First-principles data

Within optB88-vdW//r2SCAN+rVV10, the reaction HCOOH → O2CH* + H* (by O-H scission, opening one of the surface's Si-N bonds) on a-Si3N4 with 4.3 NH2/nm² and 4.3 NH/nm² (surface cell area 1.16 nm²) (remark: not checked against measurements; its edge-sharing tetrahedra may be unusually reactive; one patch of a glass that a learned potential made; the slab has a lower form) is found to have an adsorbed-product state energy with respect to the isolated reactants of -0.95 eV. The removal of one surface atom as H2O(g) on HF/hydroxylated m-HfO2(001), θ(HF) = 7.6 nm⁻², bridging OH before adsorption 7.6 nm⁻² (1.05 nm² supercell) was studied in RPBE//r2SCAN+rVV10 (remark: not checked against measurements; a rebuilt layer, which a real surface needn't reach; an upper bound), where its minimum removal energy over the sites sampled, any ligands coming from the surface equals 0.12 eV. Within r2SCAN-D4//ωB97X-D3(BJ), gaseous CFBr (name: bromofluoromethylene) is found to have an adiabatic ionization energy of 9.59 eV. LaZnGa (P63/mmc) (geometry optimized at the r²SCAN level) was studied in HSE06 + Boltzmann transport with a constant mean free path (remark: the same calculation in r2SCAN missed its lab check; the mean Hall coefficient's sign depends on the scattering that is assumed), where its apparent carrier density 1/(e·abs(⟨R_H⟩)) at 295 K equals 3.60 ×10²² cm⁻³ and its Hall mobility per nm of mean free path at 295 K equals 0.541 cm2/V·s. Within HSE06 on r2SCAN geometries, an O atom (bonded to 1 In and 3 Ga at 1.85 to 2.49 Å) in amorphous InGaZnO4 (cooled at 3 K/ps) (defect-free, quenched sample 4) (remark: such values missed their lab check; a learned potential made the glass) is found to have a C_Q (e²qQ/h) of ¹⁷O of 3.63 MHz. a suspended 3-cation-layer-thick TiO2 membrane cut parallel to the (001) plane of anatase (I41/amd) (pristine surface) was studied in one-shot HSE06 on r2SCAN+rVV10 orbitals and geometries (remark: not checked against measurements; one-shot gaps come out too wide in this compound; the k-mesh can miss a band edge), where its electron affinity E_vac − E_C (avg. of both sides) equals 3.42 eV and its computed band gap (counting any surface states) equals 4.1 eV. A surface Co atom (bonded to 9 Co, and to 2 C of the adsorbate; 0.1 Å above the adsorbate-free surface's top heavy atom) beside the adsorbed product of the step aniline → NHPh* + H* (aniline dissociates at a bond to H) on clean (0001) surface of cobalt (coverage 1.19 × 10¹⁴ cm⁻²) was studied in PBEsol ΔSCF on r2SCAN+rVV10 geometries (remark: its lab check passed, but had no case like this; the product may have lower forms; about the mean of a spin-split line), where its binding energy offset of the cobalt 2p3/2 photoemission peak from the substrate's own peak equals -0.11 eV. rock-salt YSb (geometry optimized at the r²SCAN level) was studied in LAK (remark: without dispersion, so weakly bound layers or chains may lie too far apart), where its G/A (ballistic) across (001) equals 0.0971 ×10¹⁵ S/m², its G/A (ballistic) across (110) equals 0.0992 ×10¹⁵ S/m² and its G/A (ballistic) across (111) equals 0.101 ×10¹⁵ S/m².